Computed values

* AgRu2Ti [P4/mmm, No. 123]: PET-MAD-S 1.6 (machine-learned potential) compression modulus 165 GPa
* In4AsPSb2 [Pm, No. 6], -2% uniaxial strain parallel to [100]: DFT (PBE) volume per atom 31.8 Å^3/atom
* BaPbHf2O6 [Pmm2]: MACE-MPA-0 (machine-learned potential) G_H 79.13 GPa, Young's modulus E in the Hill approximation 202.4 GPa, Poisson's ratio ν_H in the Hill approximation 0.279, polycrystalline longitudinal sound velocity 5.366 km s⁻¹, transverse elastic wave velocity in the polycrystal 2.970 km s⁻¹, θ_D^el 401.6 K
* Ca2RuNbO6 [P4/mmm], at 1.5 GPa: DFT (r2SCAN) magnetization M 0.10 μB/atom
* Sn3C2Ge [P63mc, No. 186], -2.25% equibiaxial strain in (0001): PET-OMat-S (machine-learned potential) strain energy 2.554 meV per atom, mean in-plane stress σ_∥ (positive = tensile) -0.762 GPa
* Ag4Br3Cl [Pm-3m], on the lattice of Na4Br3Cl: HSEsol calculated E_g 1.90 eV
* Ni2HfTiO6 [R3], +1.6% biaxial strain in the (0001) plane, other dimensions held: DFT (PBEsol) magnetization M 0.40 μB/atom
* SnHfSr2O6 [P4/m, No. 83], +2% equibiaxial strain in (001), other strain components zero: MACE-MPA-0+D3(BJ) (machine-learned potential) strain energy 10.97 meV per atom, mean in-plane stress σ_∥ (positive = tensile) 6.181 GPa